Computed values

At the ωB97M-V//ωB97X-D3(BJ) level, gaseous CrF4 (name: chromium tetrafluoride) shows a chromium 3d content of the orbital containing the added electron in the relaxed negative ion of 66 %, a fluorine 2p content of the orbital containing the added electron in the relaxed negative ion of 28 %, a proportion of the added electron's orbital lying outside the occupied shells of the free atoms at the optimized anion geometry of 5 % and a root-mean-square radius of the excess electron's orbital at the optimized anion geometry of 1.2 Å. According to ωB97M-V//ωB97X-D3(BJ), gaseous CrO2F2 (name: difluorodioxochromium) has a chromium 3d content of the orbital containing the added electron in the relaxed negative ion of 60 %, an oxygen 2p content of the orbital containing the added electron in the relaxed negative ion of 18 %, a fluorine 2p content of the orbital containing the added electron in the relaxed negative ion of 14 %, a proportion of the added electron's orbital lying outside the occupied shells of the free atoms at the optimized anion geometry of 7 % and a root-mean-square radius of the excess electron's orbital at the optimized anion geometry of 1.2 Å.